DFT results

compound  space group  case  method  remark  result
La2Pd6Al(10-10) surface  P-3m1  14.9 Å thin film  r2SCAN  -  ⟨dNN⟩ 2.580 Å; vertical distance between the film's topmost and bottommost nuclei 13.24 Å; minimum interatomic distance 2.431 Å
FrLiZnPo2  I-4m2  Bi substituting for Po, 1 in 10  HSE06  -  substitutional energy 1.73 eV
K2SnBr4(100) surface  C2/m  12.4 Å thin film  HISS  -  calculated band gap 3.86 eV
Cu2HfS3(110) surface  C2/m  3.6 Å thin film  PBEsol  -  electron affinity χ 4.27 eV
AlB2AsPSb  Cm  -  r2SCAN  -  bulk modulus 102 GPa
Co4NiCu2  R3m  -  r2SCAN  -  volume per atom 11.0 Å^3/atom
Hf3Co2NiSi3  P3m1  -  HSE06  doubtful: it includes the strain energy of another functional's geometry  formation energy from the elements -0.34 eV/atom
Rb2CuAuIBr5  Fmm2  -  PBEsol  doubtful: the cell and its end members may not have kept one structure  excess enthalpy over a mechanical mixture of I4/mmm Rb2CuAuI6 and I4/mmm Rb2CuAuBr6 -2.475 meV/atom
ordered Cd0.25Hg0.75Se0.5Te0.5(11-20) surface  R3m  11.2 Å thin film  HSE06  doubtful: it includes the strain energy of another functional's geometry  surface energy per unit area 0.15 J/m2
Pt2CuIn4  R-3m  (11-20) surface, 4.3 Å film  r²SCAN+SOC  doubtful: it includes the strain energy of another functional's geometry  surface energy per unit area 0.96 J/m2
CaO2(010) surface  Pna2_1  5.4 Å thin film  HSE06  -  electron affinity χ 1.14 eV
Pd3CuSe6  R3  Fe_Pd (site 1 of 3), site fraction 1/12  PBEsol  -  density of electronic states g(E) within roughly 0.4 eV on either side of the Fermi level 0.479 states/eV per atom
Ni6PtGe4  P3m1  In substituting for Ge (site 1 of 4), 1 in 12  r²SCAN+rVV10  -  density of electronic states g(E) within roughly 0.4 eV on either side of the Fermi level 0.525 states/eV per atom
Co3Pt3Ni2  Immm  -  r2SCAN  -  density of electronic states g(E) within roughly 0.2 eV on either side of the Fermi level 0.712 states/eV per atom; spin polarisation of the electronic states near the Fermi level -69.41 %; largest single-site spin moment (m_max) 2.144 μB
TaMoSiC3  P3m1  -  r2SCAN  -  lattice parameter along the a axis 6.374 Å; unit-cell parameter c 8.452 Å
SrIrZnSn  R3m  -  HSE06  doubtful: it includes the strain energy of another functional's geometry  formation energy from the elements -0.44 eV/atom
Cs4KCuO2Te  P4/mmm  -  MACE-MPA-0+D3(BJ) (machine-learned potential)  -  volume per atom 35.4 Å^3/atom
TaNb2MoAs8  Pm  -  LDA  doubtful: it includes the strain energy of another functional's geometry  formation energy from the elements -0.49 eV/atom
ordered Ga0.6Al0.4As0.6Sb0.4(010) surface  Cm  6.2 Å thin film  r²SCAN+rVV10  -  electron affinity χ 4.83 eV
ordered GaTe0.5Se0.5  C2/m  freestanding sheet, 3 monolayers  rVV10  -  electron affinity χ 4.63 eV
Rb3AuI2(100) surface  I4/mmm  7.6 Å thin film  PBEsol  -  ionization energy 4.77 eV
SrCa2Ga2  P4/mbm  (100) surface, 12.3 Å film  v2-sregTM  -  calculated band gap 0.00 eV
Ti6MoCu(100) surface  I4/mmm  10.7 Å thin film  SOGGA  doubtful: it includes the strain energy of another functional's geometry  surface energy per unit area 2.08 J/m2
Ru2PtCoAl4  P4/mmm  -  PET-OMat-S (machine-learned potential)  -  volume per atom 13.4 Å^3/atom
IrIn5  I4/mcm  -  SCAN  -  density of electronic states g(E) within roughly 0.4 eV on either side of the Fermi level 0.363 states/eV per atom
TiNbSe  P4/nmm  sheet, 1 layer  r²SCAN+rVV10  -  WF 4.43 eV
Co8Pt3  C2/m  -  r2SCAN  -  formation energy from the elements -0.09 eV/atom
VHf3NbC5  Imm2  -  r2SCAN  -  formation energy from the elements -0.87 eV/atom
ordered Cd0.75Zn0.25S0.25Te0.75(11-20) surface  R3m  8.8 Å thin film  HSE06  -  electron affinity χ 3.66 eV
VPt3Te8  P-3m1  -  vdW-DF-cx  -  density of electronic states g(E) within roughly 0.4 eV on either side of the Fermi level 0.544 states/eV per atom; spin polarisation of the electronic states near the Fermi level 38.91 %; largest single-site spin moment (m_max) 1.874 μB
TmBi2O4Cl  P4/mmm  -  OFR2  -  density of electronic states g(E) within roughly 0.4 eV on either side of the Fermi level 0.386 states/eV per atom; spin polarisation of the electronic states near the Fermi level -99.82 %; largest single-site spin moment (m_max) 1.821 μB
Co2Cu4Al  Cm  -  PBEsol  -  net spin moment 0.41 Bohr magnetons per atom